* FeCoPd4Cu10 (C2/m): PET-OMat-S (machine-learned potential) compression modulus 150 GPa
* F2H2OV2 (C2/c), +1.2% shear strain between [010] and [001]: HSE06 maximum site-projected spin moment 1.569 μ_B, strain energy E_s 0.353 meV atom⁻¹, shear stress component 0.852 GPa
* ordered SrCd0.5Zn0.5OSe (P3m1): vdW-DF-cx hole effective mass (harmonic mean over directions) 0.415 m_0
* AgCu5P (P4/mmm), +2.4% biaxial strain in the (100) plane: LDA DOS within ~0.2 eV of E_F 0.345 states/eV per atom
* CrFeV2 (Fm-3m), +1.5% shear strain between [110] and [001]: HSE06 computed bandgap energy 0.00 eV
* ordered In0.5Al0.5P0.5Sb0.5 (P-4m2): PBEsol VRH shear modulus G 28.89 GPa, Young's modulus E in the Hill approximation 74.59 GPa, C11 103.7 GPa, C12 30.56 GPa, C13 45.57 GPa, C33 84.66 GPa
* C4CuGaN4 (P-43m): r²SCAN average volume per atom 19.7 Å3/atom
* ClH3Pb2 (P-3m1): PBEsol (remark: doubtful: the cell is unstable against strain in DFT) C11 52.89 GPa, C12 54.84 GPa, C13 23.20 GPa, C33 74.66 GPa, C44 20.89 GPa
* Mg4Hg4S7Se (P3m1): HSE06 computed minimum direct band gap 1.471 eV, hole effective mass (harmonic mean over directions) 0.450 m_0
* CaHgSr4 (P4/mmm): r²SCAN DOS within ~0.2 eV of E_F 1.162 states/eV per atom, VRH shear modulus G 8.19 GPa, Young's modulus E in the Hill approximation 21.10 GPa, C11 30.30 GPa, C12 7.27 GPa, C13 12.88 GPa
* B20 PtAl (P213), +1.5% uniaxial strain along [110], other dimensions held: HSEsol DOS within ~0.2 eV of E_F 0.153 states/eV per atom, strain energy E_s 3.157 meV atom⁻¹, σ (uniaxial, tension positive) 4.714 GPa
* ordered Sr0.5Ca0.5Pt3Al2 (P6/mmm): HSE06 (remark: doubtful) DOS within ~0.4 eV of E_F 0.209 states/eV per atom
* Cu2LuTe4Y (P2/m): WC (remark: doubtful: it includes the strain energy of another functional's geometry) formation energy per atom -0.79 eV atom⁻¹
* IrRu (P-3m1), -3% biaxial strain in the (0001) plane: SCAN average volume per atom 12.9 Å3/atom
* FeNiSe2 (Pnnm): PBEsol DOS within ~0.2 eV of E_F 0.764 states/eV per atom, spin polarization ratio near the Fermi energy -26.48 %, maximum site-projected spin moment 1.888 μ_B
* Bi6O12Os (R-3): MVS DOS within ~0.4 eV of E_F 0.292 states/eV per atom
* CLiNi3 (Pm-3m): PBEsol+SOC magnetic moment 0.10 Bohr magnetons per atom
* LuRuZn4 (F-43m): LDA DOS within ~0.2 eV of E_F 0.635 states/eV per atom
* BaO6SbScSr (R3), on the lattice of BaSrScBiO6: PBEsol effective mass of electrons 0.61 m_0
* Co2Mn4Pd3 (C2/m): PET-OMat-S (machine-learned potential) average volume per atom 13.7 Å3/atom
* Ga2SeTe3Zn (C2): r²SCAN computed bandgap energy 1.40 eV
* HfO5PbSi (C2/c): HSE06+BSE refractive index n at 589 nm with electron-hole interaction 2.197
* CaPbSr (Pnma), +2.4% shear strain between [010] and [001]: r²SCAN effective mass of electrons 0.26 m_0
* AuIr3 (P4/mmm): RPA@r²SCAN formation energy per atom 0.19 eV atom⁻¹